{"compound": "AlAgMg2Se4", "space_group": "I-42m", "system": "(100) face, 5.9 Å thick film", "method": "HSE06", "calculated band gap [eV]": 2.2}
{"compound": "CdSiSbAs", "space_group": "I212121", "method": "GLLB-SC", "calculated band gap [eV]": 0.6}
{"compound": "NbTiPb2O6", "space_group": "P4/mmm", "method": "r2SCAN", "calculated band gap [eV]": 0.0}
{"compound": "Hf4S4Te3Se", "system": "sheet", "method": "rev-vdW-DF2", "calculated band gap [eV]": 0.2}
{"compound": "TbLiSe2", "space_group": "R-3m", "method": "HISS", "calculated band gap [eV]": 2.3}
{"compound": "GeTe", "space_group": "P3m1", "method": "HSE06", "calculated band gap [eV]": 0.0, "experimental value": "GeTe (R3m): optical gap 0.8 eV (crystalline, approximate absorption edge, probably Burstein-shifted above the true gap)"}
{"compound": "YLaO2Te", "space_group": "I4mm", "system": "(100) face, 6.0 Å thick film", "method": "HSE06", "calculated band gap [eV]": 0.0}
{"compound": "TiNi3Al6", "space_group": "Amm2", "method": "PBEsol", "calculated band gap [eV]": 0.0}